Task: estimate the PBEsol result for orthorhombic Nb$_{8}$B$_{4}$Sn$_{2}$SeS (space group Imm2).
Answer: energy of mixing from Nb4B2SnS and Nb4B2SnSe in the P-6m2 structure 3.984 meV/atom